Computed values

Compound; Space group; System; Theory; Result
S3 Ti2; R-3; +1.5% [11-20] uniaxial strain; r2SCAN; "density of states within about 0.2 eV of the Fermi energy 0.603 states/eV per atom; elastic strain energy 1.729 meV per atom; σ_uniaxial (tensile > 0) 2.030 GPa"
Sc4RhAu2Ga; R-3m; at 3 GPa; PBEsol; density of states within about 0.2 eV of the Fermi energy 0.647 states/eV per atom
Ca3LaSe4; Cmmm; -; HSE06; density of states within about 0.2 eV of the Fermi energy 0.225 states/eV per atom
Ag2 Ca1 Si2; I4/mmm; -; HSE06; density of states within about 0.2 eV of the Fermi energy 0.243 states/eV per atom